ferroelectric Pca2_1 Hf0.5Zr0.5O2(001) film sandwiched between Ti-terminated TiC(111) electrodes under short-circuit conditions, 8 cation planes thick, ordered alloy, rock-salt TiC strained to fit the film, abrupt single-domain model, polarization counted from cubic fluorite, polarized from bottom to top, with one O moved from the film's outermost layer into the electrode at the bottom interface, one per 79 Å², neutral cell, planes counted from the interface that the polarization points away from by r2SCAN+rVV10 (remark: not checked against measurements; an electrode reconstructed; the defect may be spread over several sites; the film became distorted at an interface) → DOS at the Fermi level in cation layer 7 0.064 per eV per cation, DOS at the Fermi level in cation layer 8 0.33 per eV per cation
(001)-oriented polar orthorhombic HfO2 (space group Pca2_1) between short-circuited (110)-oriented iridium electrodes, 8 cation planes thick, fcc Ir strained to fit the film, abrupt single-domain model, polarization counted from cubic fluorite, polarized from bottom to top, with one O moved from the film's outermost layer into the electrode at the top interface, one per 79 Å², neutral cell, planes counted from the interface that the polarization points away from by r2SCAN+rVV10 (remark: not checked against measurements; an electrode reconstructed; the defect may be spread over several sites) → DOS at the Fermi level in cation layer 7 0.0047 per eV per cation, DOS at the Fermi level in cation layer 8 0.096 per eV per cation
short-circuited W(110)/wurtzite AlN(0001)/W(110) capacitor, 8 cation planes thick, bcc W strained to fit the film, abrupt single-domain model, polarized from bottom to top, with one N vacancy in the layer of cation plane 5 from the bottom, one per 42 Å², neutral cell, planes counted from the interface that the polarization points away from by r2SCAN+rVV10 (remark: not checked against measurements) → DOS at the Fermi level in cation layer 7 0.0040 per eV per cation, DOS at the Fermi level in cation layer 8 0.019 per eV per cation
capacitor stack at 0 V (film: wurtzite AlN (0001), both electrodes: Ru (0001)), 8 cation planes thick, hcp Ru strained to fit the film, abrupt single-domain model, with 1 N added for each outermost cation at its top interface, polarized away from the top interface, planes counted from the interface that the polarization points away from by r2SCAN+rVV10 (remark: not checked against measurements) → DOS at the Fermi level in cation layer 7 0.0048 per eV per cation, DOS at the Fermi level in cation layer 8 0.015 per eV per cation
MFM capacitor at 0 V (ferroelectric: Pca21 Hf0.5Zr0.5O2 (111), both electrodes: Ir (111)), tFE = 10 cation layers, ordered cations, fcc-Ir strained to the FE lattice, abrupt monodomain model, P vs. cubic fluorite, layer 1 at the interface P points away from by r2SCAN+rVV10 (remark: not checked against measurements) → DOS at the Fermi level in cation layer 7 9.1e-06 per eV per cation, DOS at the Fermi level in cation layer 8 0.00020 per eV per cation, DOS at the Fermi level in cation layer 9 0.0041 per eV per cation, DOS at the Fermi level in cation layer 10 0.073 per eV per cation
ferroelectric Pca2_1 Hf0.5Zr0.5O2(001) film sandwiched between Ta-terminated TaN(111) electrodes under short-circuit conditions, 8 cation planes thick, ordered alloy, rock-salt TaN strained to fit the film, abrupt single-domain model, polarization counted from cubic fluorite, with 1/2 O removed for each outermost cation at its top interface, polarized toward the top interface, planes counted from the interface that the polarization points away from by r2SCAN+rVV10 (remark: not checked against measurements; an electrode reconstructed) → DOS at the Fermi level in cation layer 7 0.040 per eV per cation, DOS at the Fermi level in cation layer 8 0.24 per eV per cation
short-circuited Mo(110)/wurtzite Al0.67Sc0.33N(0001)/Mo(110) capacitor, 8 cation planes thick, ordered alloy with zigzag chains of the rarer cation, bcc Mo strained to fit the film, abrupt single-domain model, with 1 N removed and 1 O added for each outermost cation at its top interface, polarized away from the top interface, planes counted from the interface that the polarization points away from by r2SCAN+rVV10 (remark: not checked against measurements) → DOS at the Fermi level in cation layer 7 0.012 per eV per cation, DOS at the Fermi level in cation layer 8 0.055 per eV per cation